{"compound": "rhombohedral-stacked WS2 bilayer in the AbA BcB configuration", "system": "at +4% biaxial strain, sites lettered from the bottom, anions in capitals", "method": "r2SCAN+rVV10", "remark": "not checked against measurements", "electron transfer between the layers (positive when the upper layer gains electrons) [×10¹² cm⁻²]": 2.10}